{"compound": "orthorhombic BaZn₃O₄", "space_group": "Cmmm", "method": "N12", "electron effective mass [m_e]": 0.33}
{"compound": "monoclinic ordered GaBr₀.₇₅Cl₀.₂₅", "space_group": "Cm", "method": "r2SCAN+D3(BJ)", "remark": "doubtful: it relaxed to a cell whose proportions differ from the given one's by over 8%", "electron effective mass [m_e]": 0.18}
{"compound": "monoclinic Na₂LiO₃", "space_group": "Cm", "method": "DFT-PBEsol", "electron effective mass [m_e]": 0.68}
{"compound": "Au2CdSiS4", "space_group": "I-42m", "method": "DFT (LDA)", "electron effective mass [m_e]": 0.08}
{"compound": "orthorhombic TaBiV₂O₁₀", "space_group": "Amm2", "method": "PBEsol+U", "electron effective mass [m_e]": 1.43}
{"compound": "cubic K₂NbBiO₆", "space_group": "Fm3̄m", "method": "mBJ", "electron effective mass [m_e]": 0.25}
{"compound": "tetragonal ZnIn₂SnN₄", "space_group": "I4̄", "method": "DFT-HSE06", "electron effective mass [m_e]": 0.08}
{"compound": "tetragonal TiSiO₄", "space_group": "I4₁md", "method": "DFT-r2SCAN", "electron effective mass [m_e]": 2.23}